First-principles data

With PBE+U, we obtain for Cs3K3CoO4 in P63mc a magnetic moment per atom of 0.00 μB per atom.
Calculations on monoclinic B3 Cd4 O10 Sb1 in Cm (-2% isotropic strain within the (010) plane) with rev-vdW-DF2 yield a calculated smallest valence-to-conduction band gap at the same k-point of 2.770 eV.